HfZr3N in Pm-3m, neutral Hf vacancy, 40-atom cell; r2SCAN; average DOS within approximately ±0.4 eV of the Fermi level 0.788 states/eV per atom
Nb₂C in #62, Pb-for-Nb substitution (PbNb) (site 2 of 2), site fraction 1/16; r²SCAN+SOC; average DOS within approximately ±0.4 eV of the Fermi level 0.394 states/eV per atom
La₄PtSeS₂ in #10, N-for-S substitution (NS) (site 1 of 2), site fraction 1/8; HSE06; average DOS within approximately ±0.4 eV of the Fermi level 0.488 states/eV per atom
Ba4LaO5 in I4, N substituting for O (next to 5 Ba and 1 La), 1 in 15; r²SCAN+SOC; average DOS within approximately ±0.4 eV of the Fermi level 0.182 states/eV per atom
LaYBi₂ in #166, Si-for-Bi substitution (SiBi), site fraction 1/14; HSE06; average DOS within approximately ±0.4 eV of the Fermi level 0.180 states/eV per atom
YPd5Ga in P4/mmm, neutral Y vacancy, 28-atom cell; r²SCAN+D3(BJ); average DOS within approximately ±0.4 eV of the Fermi level 0.547 states/eV per atom
Ba₅Bi₂P in #2, Ge-for-Bi substitution (GeBi), site fraction 1/8; HSE06; average DOS within approximately ±0.4 eV of the Fermi level 0.468 states/eV per atom
ScHf2B6 in P-31m; OFR2; average DOS within approximately ±0.4 eV of the Fermi level 0.173 states/eV per atom
AuCu₂GaS₄ in #121; PBEsol; average DOS within approximately ±0.4 eV of the Fermi level 0.563 states/eV per atom
full-Heusler ScNi₂In, Hf-for-Sc substitution (HfSc), site fraction 1/8; r2SCAN; average DOS within approximately ±0.4 eV of the Fermi level 0.642 states/eV per atom
MoAlB₄ in #71, C-for-B substitution (CB), site fraction 1/16; PBEsol; average DOS within approximately ±0.4 eV of the Fermi level 0.287 states/eV per atom
SrCa₃Rh in #166; r2SCAN; average DOS within approximately ±0.4 eV of the Fermi level 0.724 states/eV per atom
Mg₃HfIn₄ in #12, Sn-for-In substitution (SnIn), site fraction 1/16; vdW-DF-cx; average DOS within approximately ±0.4 eV of the Fermi level 0.468 states/eV per atom
Zn₂In₃ in #194, Hg-for-In substitution (HgIn) (10-fold site), site fraction 1/18; LDA; average DOS within approximately ±0.4 eV of the Fermi level 0.373 states/eV per atom
Ba₄PdZn₃ in #25, neutral vacancy on the Pd sublattice (VPd), cell size N_atoms = 32; r2SCAN; average DOS within approximately ±0.4 eV of the Fermi level 0.885 states/eV per atom
Sr₄Pt₂Au in #166; r2SCAN; average DOS within approximately ±0.4 eV of the Fermi level 0.519 states/eV per atom
Cu₂InO₄ in #88, neutral vacancy on the Cu sublattice (VCu), cell size N_atoms = 28; r2SCAN; average DOS within approximately ±0.4 eV of the Fermi level 0.192 states/eV per atom; spin polarization around the Fermi energy 29.89 %; net spin magnetisation per cell 0.959 μB; maximum local spin moment 0.382 μB
Pt₂Zn₃Sn₂ in #194, Mg-for-Sn substitution (MgSn), site fraction 1/12; r²SCAN+rVV10; average DOS within approximately ±0.4 eV of the Fermi level 0.277 states/eV per atom
ZrPt₆Cu in #123, neutral Cu antisite on the Pt site (CuPt) (next to 4 Cu and 8 Pt), cell size N_atoms = 32; HISS; average DOS within approximately ±0.4 eV of the Fermi level 0.528 states/eV per atom
Ir₃RhIn₄ in #139, neutral vacancy on the Ir sublattice (VIr) (14-fold site), cell size N_atoms = 32; HISS; average DOS within approximately ±0.4 eV of the Fermi level 0.337 states/eV per atom
Ti₆Ir₇Al₁₆ in #225; PBEsol (remark: doubtful); average DOS within approximately ±0.4 eV of the Fermi level 0.529 states/eV per atom
CaY2Cu in P4/mmm, neutral Cu vacancy, 32-atom cell; PBEsol; average DOS within approximately ±0.4 eV of the Fermi level 1.332 states/eV per atom
ZrPtSi₂ in #11, neutral vacancy on the Si sublattice (VSi) (8-fold site), cell size N_atoms = 32; PBEsol; average DOS within approximately ±0.4 eV of the Fermi level 0.361 states/eV per atom
Ti₅Ge₃ in #162, Sb-for-Ge substitution (SbGe), site fraction 1/18; PBEsol; average DOS within approximately ±0.4 eV of the Fermi level 0.762 states/eV per atom